Simulation summary

ordered W0.5Mo0.5S2 (R3m) (biaxial ε∥ = +0.75%, (0001) plane) was studied in PBE+D3(BJ), where its lattice parameter a equals 3.178 Å, its cell length c equals 35.93 Å, its D_calc equals 6.467 g cm⁻³, its mean nearest-neighbour distance equals 2.408 Å, its minimum first-shell distance around S equals 2.404 Å and its maximum first-shell S–neighbour separation r_max equals 2.412 Å. Within DFT-PBEsol, MoVSiN (R3m) (at 1.5 GPa) is found to have a lattice parameter a of 2.800 Å, a cell length c of 20.17 Å, a D_calc of 6.874 g cm⁻³, a mean nearest-neighbour distance of 2.175 Å and a mean Mo-site bond distance (CN = 3) of 2.105 Å. Within DFT (LDA), CrPdO2 (C2/m) (uniaxially strained by +1.5% along [010]) is found to have a lattice parameter a of 4.715 Å, a b lattice parameter of 2.932 Å, a cell length c of 6.203 Å, a D_calc of 7.588 g cm⁻³, a mean nearest-neighbour distance of 1.941 Å and a minimum first-shell distance around Cr of 1.928 Å. ordered PtNi3Ge0.5Si3.5 (Pm) (biaxial ε∥ = -2%, (001) plane) was studied in DFT-PBE, where its lattice parameter a equals 5.213 Å, its b lattice parameter equals 3.364 Å, its cell length c equals 11.84 Å, its D_calc equals 8.093 g cm⁻³, its mean nearest-neighbour distance equals 2.318 Å and its minimum first-shell distance around Ge equals 2.384 Å. Ta3VO10 (Amm2) was studied in DFT (r2SCAN), where its lattice parameter a equals 6.999 Å, its b lattice parameter equals 7.027 Å, its cell length c equals 9.249 Å, its D_calc equals 5.503 g cm⁻³, its mean nearest-neighbour distance equals 1.813 Å and its minimum first-shell distance around Ta equals 1.846 Å. TaSbO5 (Pm) (+0.8% biaxial strain in the (100) plane) was studied in DFT (LDA), where its lattice parameter a equals 3.831 Å, its b lattice parameter equals 3.843 Å, its cell length c equals 6.746 Å, its D_calc equals 6.652 g cm⁻³, its mean nearest-neighbour distance equals 1.922 Å and its minimum first-shell distance around Sb equals 1.922 Å. ordered AlTe0.25Se0.25S0.5 (P3m1) (uniaxially strained by +1.5% along [1-100]) was studied in PBE+D3(BJ), where its lattice parameter a equals 3.763 Å, its cell length c equals 16.09 Å, its D_calc equals 3.216 g cm⁻³, its mean nearest-neighbour distance equals 2.442 Å, its minimum first-shell distance around S equals 2.367 Å and its maximum first-shell S–neighbour separation r_max equals 2.382 Å. Mn2KSe2O10 (C2/m) was studied in PBE+U, where its lattice parameter a equals 9.343 Å, its b lattice parameter equals 6.218 Å, its cell length c equals 8.566 Å and its conventional unit cell angle β equals 111.6 deg. AlGa2LuO6 (Cm) (biaxial ε∥ = -3%, (001) plane) was studied in DFT-PBE, where its lattice parameter a equals 12.34 Å, its b lattice parameter equals 3.063 Å, its cell length c equals 6.071 Å, its D_calc equals 6.491 g cm⁻³, its mean nearest-neighbour distance equals 1.859 Å and its minimum first-shell distance around O equals 1.774 Å. When Te (P3121) is measured, a = 4.45, c = 5.93 Å (298 K) and the density is 6.2 g/cm³ (trigonal, 298 K). Within DFT-PBEsol, trigonal Te (P3121) is found to have a lattice parameter a of 4.299 Å, a cell length c of 5.943 Å, a D_calc of 6.683 g cm⁻³ and a mean nearest-neighbour distance of 2.930 Å. Within rev-vdW-DF2, MoHfS3Te (P3m1) is found to have a lattice parameter a of 3.437 Å, a cell length c of 12.53 Å, a D_calc of 6.452 g cm⁻³, a mean nearest-neighbour distance of 2.540 Å, a minimum first-shell distance around Hf of 2.532 Å and a maximum first-shell Hf–neighbour separation r_max of 2.550 Å. InGa2P3 (R3) (at 1.5 GPa) was studied in DFT-PBE, where its lattice parameter a equals 6.859 Å, its cell length c equals 19.59 Å, its D_calc equals 4.335 g cm⁻³, its mean nearest-neighbour distance equals 2.397 Å, its minimum first-shell distance around Ga equals 2.344 Å and its maximum first-shell Ga–neighbour separation r_max equals 2.424 Å.